First-principles data

Formula; Symmetry; Functional; Formation energy from the elements [eV/atom]
ScAl3N4; Cm; r2SCAN+rVV10; -1.66
TlTaO4; P2/c; r2SCAN; -2.16
Zr23IrN12; Pmm2; r2SCAN; -1.31
cubic CaAuBi; -; r2SCAN; -0.81
Pt9Ag17As; R3m; PBEsol; -0.03
Cu8Al7ZrO16; R-3m; B3LYP; -2.30
Sc15PdGe32; Cm; r2SCAN; -0.52
ZrNbTe4; C2/m; r2SCAN+D4; -0.76
Ho2HgO4; C2/m; r2SCAN; -2.94
Cd15NiSi16N32; P1; r2SCAN; -0.72
Cu2ZnSiSe2S2; Pc; HSE06; -0.62
RhAsSe; P213; r2SCAN; -0.67